| formula | space group | method | remark | ΔH_mix relative to Zr2GaSe4 (P2/m) and Zr2GaS4 (P2/m) [meV/atom] |
|---|---|---|---|---|
| Zr4Ga2Se3S5 | Cm | MS1 | doubtful: it includes the strain energy of another functional's geometry | 3.759 |